First-principles data

Calculations on CuCo₅Se₈ (F-43m) with r2SCAN yield a mean atoms-in-molecules (AIM) basin volume for Cu of 14.8 Å^3, a mean atoms-in-molecules (AIM) basin volume for Co of 11.0 Å^3 and a mean atoms-in-molecules (AIM) basin volume for Se of 22.2 Å^3.

With r2SCAN+rVV10, we obtain for C₁₀H₁₇Cl₄N₃V (P-1) a mean atoms-in-molecules (AIM) basin volume for N of 12.1 Å^3, a mean atoms-in-molecules (AIM) basin volume for H of 6.3 Å^3, a mean atoms-in-molecules (AIM) basin volume for V of 9.1 Å^3, a mean atoms-in-molecules (AIM) basin volume for C of 9.9 Å^3 and a mean atoms-in-molecules (AIM) basin volume for Cl of 31.3 Å^3.

Calculations on AgNiPtO₄ (Imma) with r2SCAN+U yield a mean atoms-in-molecules (AIM) basin volume for Ag of 18.4 Å^3, a mean atoms-in-molecules (AIM) basin volume for Ni of 8.6 Å^3, a mean atoms-in-molecules (AIM) basin volume for Pt of 13.0 Å^3 and a mean atoms-in-molecules (AIM) basin volume for O of 10.9 Å^3.

With r2SCAN, we obtain for ZrRuZn₁₁ (C2/m) a mean atoms-in-molecules (AIM) basin volume for Zr of 16.4 Å^3, a mean atoms-in-molecules (AIM) basin volume for Ru of 18.0 Å^3 and a mean atoms-in-molecules (AIM) basin volume for Zn of 14.3 Å^3.

With r2SCAN, we obtain for Hf₂MnPd (Fm-3m) a mean atoms-in-molecules (AIM) basin volume for Hf of 14.2 Å^3, a mean atoms-in-molecules (AIM) basin volume for Mn of 17.7 Å^3 and a mean atoms-in-molecules (AIM) basin volume for Pd of 21.1 Å^3.

With r2SCAN, we obtain for La₂PtAu (Amm2) a mean atoms-in-molecules (AIM) basin volume for La of 22.6 Å^3, a mean atoms-in-molecules (AIM) basin volume for Pt of 30.7 Å^3 and a mean atoms-in-molecules (AIM) basin volume for Au of 29.9 Å^3.

Calculations on gadolinium niobate (P2/c) with r2SCAN yield a mean atoms-in-molecules (AIM) basin volume for Gd of 13.8 Å^3, a mean atoms-in-molecules (AIM) basin volume for Nb of 9.4 Å^3 and a mean atoms-in-molecules (AIM) basin volume for O of 13.1 Å^3.

Calculations on RhPdSi₂ (Pmc2₁) with r2SCAN yield a mean atoms-in-molecules (AIM) basin volume for Rh of 16.8 Å^3, a mean atoms-in-molecules (AIM) basin volume for Pd of 16.8 Å^3 and a mean atoms-in-molecules (AIM) basin volume for Si of 11.6 Å^3.

With r2SCAN, we obtain for BaGe₂F₆ (C2/c) a mean atoms-in-molecules (AIM) basin volume for Ba of 25.2 Å^3, a mean atoms-in-molecules (AIM) basin volume for Ge of 18.6 Å^3 and a mean atoms-in-molecules (AIM) basin volume for F of 14.5 Å^3.

Calculations on Mg2Hf3Zn2 (Cmmm) with r2SCAN yield a mean atoms-in-molecules (AIM) basin volume for Mg of 12.8 Å^3, a mean atoms-in-molecules (AIM) basin volume for Hf of 20.1 Å^3 and a mean atoms-in-molecules (AIM) basin volume for Zn of 27.6 Å^3.

With r2SCAN, we obtain for MgTaVO₆ (P4₂nm) a mean atoms-in-molecules (AIM) basin volume for Mg of 4.6 Å^3, a mean atoms-in-molecules (AIM) basin volume for Ta of 9.0 Å^3, a mean atoms-in-molecules (AIM) basin volume for V of 6.2 Å^3 and a mean atoms-in-molecules (AIM) basin volume for O of 12.7 Å^3.

With r2SCAN, we obtain for Na₂Cd₃Si₃O₁₀ (C2/c) a mean atoms-in-molecules (AIM) basin volume for Na of 8.6 Å^3, a mean atoms-in-molecules (AIM) basin volume for Cd of 15.4 Å^3, a mean atoms-in-molecules (AIM) basin volume for Si of 2.8 Å^3 and a mean atoms-in-molecules (AIM) basin volume for O of 15.9 Å^3.